Calculated properties

Task: estimate the PET-OMat-S (machine-learned potential) result for Hf3Ru2Pt in P4/mmm, #123.
Answer: mean atomic volume 18 Å3/atom